Task: estimate the r2SCAN result for InGa6P7 (I-4m2).
Answer: hole mass (harmonic mean over directions) 0.248 m_e

Task: estimate the WC result for chalcopyrite ZnGeN2.
Answer: hole mass (harmonic mean over directions) 0.390 m_e

Q: What does r2SCAN give for Pb2HgSnSe4 (R-3m) (remark: doubtful: the gap is so narrow that the bands may be inverted)?
A: The hole mass (harmonic mean over directions) is 0.471 m_e.

Q: What does HSE06 give for KGaGeSe2S2 (C2)?
A: The hole mass (harmonic mean over directions) is 1.776 m_e, the shear modulus (Hill average) is 12.23 GPa, the Young's modulus (Hill average) is 30.91 GPa, the highest zone-centre vibration of the computed cell is 388.2 cm⁻¹, the energy of mixing from KGaGeS4 and KGaGeSe4 in the I-4 structure is 3.157 meV/atom and the Poisson's ratio (Hill average) is 0.264.

Task: estimate the r2SCAN result for ScInN2 (Amm2).
Answer: hole mass (harmonic mean over directions) 0.679 m_e

Task: estimate the optB88-vdW result for BaSrSbI (R3m).
Answer: hole mass (harmonic mean over directions) 0.513 m_e, shear modulus (Hill average) 14.21 GPa, Young's modulus (Hill average) 35.63 GPa, elastic constant C11 46.01 GPa and elastic constant C12 14.53 GPa

Q: What does MS0 give for Sr2Ca4TeSe5 (C2)?
A: The hole mass (harmonic mean over directions) is 0.470 m_e and the energy of mixing from SrCa2Te3 and SrCa2Se3 in the Immm structure is 14.04 meV/atom.

Q: What does HSE06 give for ScBrI2 (P21/m) (remark: doubtful)?
A: The hole mass (harmonic mean over directions) is 0.517 m_e.